First-principles data

ferroelectric orthorhombic (Pca2_1) Hf0.5Zr0.5O2(111) sandwiched between short-circuited Ir(111) electrodes, 6-cation-layer film, cation-ordered, fcc Ir electrodes strained to the film's lattice, monodomain, sharp interfaces, polarization referenced to the cubic fluorite phase
functional: TASK on r2SCAN+rVV10 geometries
remark: the same calculation in HSE06 missed its lab check
Schottky barrier for electrons Φ_Bn (P away from the contact): 2.57 eV
n-type SBH (polarization into the interface): 2.71 eV
hole barrier height for polarization directed away from the interface: 2.74 eV
Schottky barrier for holes Φ_Bp (P toward the contact): 2.60 eV

Si(001)–SiO2 interface model 4, O atom (bonded to 1 H at 0.96 Å and 1 Si at 1.60 Å with an angle of 121°; 7.5 Å into the amorphous SiO2 from the interface) in a stack
functional: r2SCAN ΔSCF on HSE06 geometries
remark: atoms' shifts narrowly missed their lab check; one small model of the interface
ΔE_B(O 1s) referenced to the average line position inside the a-SiO2 layer: 0.03 eV

isolated system of one neutral arsenic atom and one neutral mercury atom, energetically lowest electronic state obtained
functional: scalar-relativistic r2SCAN
HOMO energy at 1.4 Å: -5.24 eV
HOMO energy at 1.5 Å: -5.14 eV
HOMO energy at 1.6 Å: -5.05 eV
HOMO energy at 1.8 Å: -4.90 eV
HOMO energy at 2 Å: -4.74 eV
HOMO energy at 2.2 Å: -4.56 eV

bare, unpassivated (110) RuAl, surface Al atom (bonded to 6 Ru and 3 Al, and to In of the adsorbate; 0.2 Å below the adsorbate-free surface's top heavy atom) beside intact adsorbed InMe3, surface coverage 1.00 nm⁻²
functional: PBEsol ΔSCF on r2SCAN+rVV10 geometries
remark: its lab check passed, but had no case like this; at best metastable, as a reacted form is lower
Al 2p3/2 core-level shift with respect to the substrate line: -0.02 eV

Al(iPr-amd)(CH3)2 adsorbed on Cu(111), iPr-amd: N,N'-diisopropylacetamidinate
functional: RPBE//rev-vdW-DF2
remark: the same calculation in rev-vdW-DF2 missed its lab check
adsorption energy, with more negative values meaning stronger binding: 0.58 eV
formation energy taking Al(s), CH4(g), NH3(g) and H2(g) as the reference states: 9.19 eV

the gas-phase protolysis NiCp2 + HCOOH → Ni(HCOO)Cp + CpH
functional: ωB97X-D3(BJ)
Δ‡S at 298 K and 1 bar (triplet path, vs. separated reactants): -148.4 J/(mol K)
ZPE correction to ΔH‡ (triplet surface, relative to separated reactants): -11.4 kJ/mol

the reaction HCO* → CO* + H* on Al-terminated θ-CuAl2(001)
functional: r2SCAN+rVV10//rev-vdW-DF2
remark: the same calculation in rev-vdW-DF2 missed its lab check
energy barrier for the surface reaction from the adsorbed initial state: 1.75 eV

polar orthorhombic (Pca21) Hf0.5Zr0.5O2 with Ti on 6.25% of the cation sites, coherently strained (111) film, -3% biaxial, disorder represented by one Hf15Zr15Ti2O64 quasirandom cell, single ferroelectric domain, 1-axis long, 3-axis parallel to the fluorite-referenced polarization
functional: DFT-PBEsol
remark: not checked against measurements
d33,f along the film normal: -3.36 pm/V

otherwise pristine 2×1-reconstructed silicon (001) surface, band of the Ge-H stretch of GeH bonded to three Si (2 modes per cell) at the reacting site before the step H* + H* → H2(g) (at neighbouring atoms of two dimers in one row (Ge-H and Ge-H)), 2.4 nm² per periodic cell
functional: r2SCAN+rVV10
remark: not checked against measurements; this method's intensities are noisy on Si and Ge, and weak ones by twofold or more
infrared intensity per cell for polarization perpendicular to the surface: 41 km/mol

wurtzite GaN with Zn on 25% of the cation sites and Mo on 8.33% of the cation sites, stress-free, one quasi-random Ga32Zn12Mo4N48 cell, single domain
functional: DFT-HSE06
remark: not checked against measurements
piezoelectric tensor element e33: 0.62 C m⁻²
piezoelectric tensor element e31: -0.22 C m⁻²
piezoelectric tensor element e15: -0.17 C m⁻²
e31,f: -0.40 C m⁻²

CCCC adsorbate on the silicon-terminated (112) face of tetragonal-phase WSi2
functional: r2SCAN+rVV10//rev-vdW-DF2
remark: the same calculation in rev-vdW-DF2 missed its lab check
formation energy with CH4(g) and H2(g) as reference states: 7.91 eV

one added water molecule (whole or as two hydroxyls) in amorphous In-Ga oxide (In:Ga = 1:5), charge 0, as two hydroxyls, with O bonded to Ga at 1.85 Å, Ga at 2.17 Å, and O bonded to Ga at 1.87 Å, Ga at 1.94 Å
functional: DFT-r2SCAN
remark: a learned potential made the glass
highest harmonic LVM wavenumber of the defect in a rigid host: 3359 cm⁻¹
average Bader charge of those O atoms: -1.31 e

reaction Mo(C6H6)* → Mo(cyclo[CCHCHCHCHCH])* + H* on Si-terminated hexagonal MoSi2(10-11)
functional: harmonic transition-state theory on r2SCAN+rVV10//rev-vdW-DF2
remark: the same calculation in rev-vdW-DF2 missed its lab check on barriers
log₁₀ of the forward rate constant k_f (s⁻¹) at 200 °C: -7.5
log₁₀ of the forward rate constant k_f (s⁻¹) at 300 °C: -3.9
log₁₀ of the forward rate constant k_f (s⁻¹) at 400 °C: -1.3
log10 k_b (s⁻¹ per site, unit coverages) at 300 °C: -2.5

niobium (#229), free-standing 0.45 nm diameter [110] nanowire, temperature 300 K, axial current flow, 4 atoms in the 1D unit cell
functional: PBEsol + non-self-consistent spin-orbit coupling on rescaled r2SCAN geometries
remark: not checked against measurements; the k-mesh may miscount a channel; run without spin, though it may be magnetic
ballistic conductance: 5.77 G₀
ballistic conductance per unit cross-sectional area: 2.93 ×10¹⁵ S/m²
ratio of ballistic conductance per cross-sectional area to that of the bulk: 1.53
ratio of electrical conductivity to that of the bulk for a common constant relaxation time: 1.32

Mo(110)/m-HfO2(010)/Mo(110) (+5.6 O/nm²), O vacancy (1.9 Å into the monoclinic HfO2(010) from the electrode's outer plane; nearest its centre are Mo at 2.0 Å, Hf at 2.0 Å and Hf at 2.1 Å) in a stack
functional: PBEsol on r2SCAN geometries
remark: atoms' shifts narrowly missed their lab check; one small model of the interface
defect-induced Mo 3d core-level binding energy shift (initial-state approximation, single atom at 3.5 Å from the defect centre, lower-valued of 2 groups there): -0.05 eV
defect-induced ΔE_B(Mo 3d) (initial state, one atom 3.5 Å from the defect center, higher of 2 distinct values there): 0.01 eV
defect-induced initial-state O 1s binding-energy shift averaged over 2 atoms 3.6 Å from the defect center: 0.00 eV
initial-state Mo 3d binding energy shift due to the defect, for a single atom 3.6 Å from the defect centre: 0.03 eV

reaction cyclo[CH2CHCHCHCHCH]* → C6H6* + H* on Al-terminated γ-TiAl(110)
functional: harmonic transition-state theory on optB88-vdW//rev-vdW-DF2
remark: the same calculation in rev-vdW-DF2 missed its lab check on barriers
log₁₀ of the forward rate constant k_f (s⁻¹) at 200 °C: 6.7
log₁₀ of the forward rate constant k_f (s⁻¹) at 300 °C: 7.9
log₁₀ of the forward rate constant k_f (s⁻¹) at 400 °C: 8.8
log10 k_b (s⁻¹ per site, unit coverages) at 300 °C: -1.7

O adatom on clean Al(111), coverage of 0.91 nm⁻²
functional: r2SCAN+rVV10
deformation energy of the substrate: 0.05 eV
adsorbate-slab interaction energy, excluding deformation energies: -7.53 eV
nonlocal correlation contribution to the adsorption energy (dispersion): -0.07 eV
ΔE_ZPE on adsorption: 0.08 eV
highest adsorbate harmonic frequency: 552 cm⁻¹

hydroxylated m-ZrO2(-111) with 4.5 bridging OH/nm², bis(ethylcyclopentadienyl)ruthenium adsorbed on a full inhibitor layer of (dimethylamino)trimethylsilane (bound by SiMe3(NMe2) + H* → SiC3H9* + C2H7N; 3.0 per nm²), at a gas pressure of 10 Pa, in a 1.33 nm² simulation cell
functional: transition-state theory on optB88-vdW//r2SCAN+rVV10
remark: not checked against measurements; with estimated vibrations
log10 of the equilibrium fractional coverage by the intact molecule at 250 °C, ignoring reactions: -7.9

fluorine-terminated bixbyite-type In2O3(111) with a F surface density of 3.4 nm⁻², reaction InI* + F* + HI(g) → InI2* + HF(g) at a top In atom (originally bonded to 3 O and 3 F), 1.78 nm² slab cell
functional: ωB97M-V//r2SCAN+rVV10
remark: not checked against measurements; a state may be metastable
reaction energy ΔE for taking up the ligand: -0.43 eV

aqueous conversion of [MoO2(H2PO4)2(H2O)2] (distorted octahedral, singlet, ligand bound by 2 phosphoryl O, protonated at phosphoryl O ×4) to [MoO2(H2PO4)(H3PO4)(OH)(H2O)] (octahedral, singlet, ligand bound by 2 phosphoryl O, protonated at phosphoryl O ×5), balanced by liquid water; ligand, in any protonation state: phosphate
functional: r2SCAN-D4/SMD//B3LYP-D4 with no outer waters
remark: not checked against measurements
standard ΔG at 25 °C: -15.9 kJ/mol

the reaction CH* → C* + H* on Ru(0001)
functional: harmonic transition-state theory on optB88-vdW//rev-vdW-DF2
remark: the same calculation in rev-vdW-DF2 missed its lab check on barriers
log₁₀ of the forward rate constant k_f (s⁻¹) at 200 °C: 4.6
log₁₀ of the forward rate constant k_f (s⁻¹) at 300 °C: 6.1
log₁₀ of the forward rate constant k_f (s⁻¹) at 400 °C: 7.2
log10 k_b (s⁻¹ per site, unit coverages) at 300 °C: 6.5

wurtzite AlN doped with Zn on 12.5% of cation sites and charge-compensated by vacancies on 4.17% of the N sites, stress-free, Al42Zn6N46 SQS supercell, one configuration
functional: HSE06 on r2SCAN+rVV10 geometries
remark: this method missed its lab check
calculated band gap (counting any defect levels): 2.1 eV

a-InGaZnO4 cooled at a rate of 270 × 10¹² K/s, O atom (bonded to 3 In and 1 Zn; 3.03 Å from the defect) at interstitial H (charge -1; as H on metal; nearest metals Zn at 1.7 Å, In at 1.8 Å, Ga at 2.5 Å, Zn at 3.3 Å and Zn at 3.3 Å)
functional: HSE06 on r2SCAN geometries
remark: such values missed their lab check; a learned potential made the glass; usually not the lowest form at this charge
C_Q(¹⁷O): 0.79 MHz

isolated system of one neutral nitrogen atom and one neutral lead atom, lowest-lying state found, measured from the free-atom dissociation limit
functional: scalar-relativistic LDA
remark: not checked against measurements
pair interaction energy at an interatomic distance of 0.2 Å: 9035.7 eV
pair interaction energy at an interatomic distance of 0.25 Å: 5624.4 eV
pair interaction energy at an interatomic distance of 0.3 Å: 3661.2 eV
pair interaction energy at an interatomic distance of 0.35 Å: 2471.4 eV
pair interaction energy at an interatomic distance of 0.4 Å: 1732.8 eV
pair interaction energy at an interatomic distance of 0.45 Å: 1251.1 eV

OH/H-terminated Ge(100)-(2×1) (one of each per dimer, all OH on the same side of the dimer row), C atom (in C3H9Si; bonded to 3 H and Si; one of 3 alike) of the adsorbed product of the step O-H* + SiMe3(NMe2) → O-SiMe3* + HNMe2, surface coverage 0.78 nm⁻²
functional: PBEsol ΔSCF on r2SCAN+rVV10 geometries
remark: its lab check passed, but had no case like this; the product may have lower forms
C 1s core-electron binding energy (CEBE) from the adsorbate-free substrate's vacuum level on a scale anchored to one measured line: 288.53 eV

loss of one H atom from adsorbed NH3 to the Mo(110) surface, leaving NH2* and H*, at an oxygen precoverage of 8.0 atoms per nm², slab cell with a surface area of 1.12 nm²
functional: harmonic transition-state theory on optB88-vdW//rev-vdW-DF2
remark: the same calculation in rev-vdW-DF2 missed its lab check on clean surfaces' barriers; any barrier to entering the layer is left out
log10 of the reactive sticking probability at 300 °C, assuming no blocking by the layer: -1.7

hexagonal La2O3 (P-3m1), C on La's site, charge +3, spin 1, about C1 symmetry, nucleus: O with 5 La at 2.58 to 2.81 Å and 3 O at 2.73 to 2.92 Å, 4.26 Å from the atom with the most spin
functional: r2SCAN on HSE06 geometries
remark: a lower, rearranged state exists; not fully relaxed
electric quadrupole interaction constant eQV_zz/h of O-17: -14.3 MHz
site spin magnetisation (Voronoi-cell integration): 0.824 electrons

reaction [Cu(NH2OH)(H2O)5]²⁺ + NH2OH ⇌ [Cu(NH2OH)2(H2O)4]²⁺ + H2O in aqueous solution, ligand, in any protonation state: hydroxylamine
functional: ωB97M-V/SMD//B3LYP-D4 with 12 explicit outer waters
remark: this method missed its lab check; the method's mean absolute error on like measurements is 1.8 log units
binding constant expressed as log10 K at 25 °C: 3.6
standard molar Gibbs energy of reaction at 25 °C: -20.7 kJ/mol

B-substituted wurtzite Al0.67Sc0.33N (8.33% cation-site substitution), stress-free, Al28Sc16B4N48 SQS supercell, one configuration, monodomain
functional: DFT (LDA)
remark: not checked against measurements
elastic modulus C11: 299 GPa
elastic modulus C12: 158 GPa
elastic modulus C13: 131 GPa
elastic modulus C33: 177 GPa
elastic modulus C44: 98 GPa

phosphorus on the Si sublattice at the Σ11 (113)[1-10] symmetric tilt grain boundary in fluorite CoSi2, 1.07 at/nm² of solute
functional: DFT-PBEsol
remark: not checked against measurements
minimum E_seg with respect to an equivalent bulk CoSi2 site (negative if bound): -0.25 eV

monoclinic (P21/c) Hf0.5Zr0.5O2 with Al on 12.5% of the cation sites and compensating vacancies on 3.12% of the O sites, stress-free, one quasi-random Hf14Zr14Al4O62 cell
functional: r2SCAN+rVV10
remark: not checked against measurements
bulk modulus (Voigt–Reuss–Hill average): 176 GPa
VRH shear modulus: 91 GPa

indium phosphide (#216), [100] tensile deformation with full transverse and shear relaxation
functional: RPBE
true stress in tension at 1% strain: 0.55 GPa
true stress in tension at 2.5% strain: 1.41 GPa
true stress in tension at 5% strain: 2.94 GPa
true stress in tension at 7.5% strain: 4.52 GPa
true stress in tension at 10% strain: 6.16 GPa
true stress in tension at 12.5% strain: 7.79 GPa